Within r²SCAN, the 119Sn Mössbauer spectrum of PrPdSn (P-62m) is found to have a Sn Mössbauer isomer shift with respect to CaSnO₃ or SnO₂ of 1.79 mm/s, a Sn Mössbauer ΔEQ of -0.82 mm/s, an electric field gradient Vzz at Sn of 9.79 ×10²¹ V/m² and an electric field gradient asymmetry η at the tin nucleus of 0.24. The 119Sn Mössbauer spectrum of Fr2Sn(NH2)6 (P-3) was studied in r²SCAN, where its Sn Mössbauer isomer shift with respect to CaSnO₃ or SnO₂ equals 0.41 mm/s, its Sn Mössbauer ΔEQ equals 0.13 mm/s, its electric field gradient Vzz at Sn equals -1.55 ×10²¹ V/m² and its electric field gradient asymmetry η at the tin nucleus equals 0.00.